First-principles data

r2SCAN+D3(BJ) gives Al6 S1 Se3 Te2 (P3m1, no. 156) (remark: without LO-TO splitting) a highest-frequency Γ mode without LO–TO splitting of 461 cm⁻¹.
HISS gives the calcium thallium oxide Ca<sub>6</sub>Tl<sub>2</sub>O (Fm-3m, no. 225) (remark: without LO-TO splitting) a highest-frequency Γ mode without LO–TO splitting of 296 cm⁻¹.